First-principles data

DFT-r2SCAN gives Hf3AlB8 (space group P6/mmm) a density ρ of 9.39 g/cm^3, an energy above the lowest-energy combination of other phases of 50 meV per atom, a cohesive energy per atom of 6.79 eV per atom and a density of states at the Fermi energy of 0.13 per eV per atom.
r²SCAN0 predicts that Sr3Al3NbSi2O14 (space group P321) has an ε∞ of 2.91, a frequency of the lowest-lying optic mode at the zone centre of 78 1/cm and a highest Γ-point phonon frequency including LO–TO splitting of 1081 1/cm.
DFT-r2SCAN gives the Ti4GeN2 (130) surface (space group Cmcm) a work function Φ of 3.79 eV.
G0W0 from r²SCAN (with r²SCAN's spin-orbit coupling added) gives cubic perovskite strontium stannate a calculated minimum direct band gap (G0W0+SOC) of 4.61 eV and a calculated energy of the minimum direct gap above Eg in G₀W₀ with SO coupling of 0.80 eV.
DFT-HSE06 gives Gd3InO6 (space group Ia-3) a calculated min. direct gap of 3.71 eV.
DFT-r2SCAN gives Hf3Al (space group P6_3/mmc) a shear modulus G of 61 GPa and an E of 155 GPa.
DFT-r2SCAN gives the ScNi2 (210) surface (space group Fd-3m) (non-spin-polarized) a work function Φ of 3.83 eV.
r²SCANh predicts that BaTa2O6 (space group Pbam) has a formation energy per atom of -3.30 eV per atom.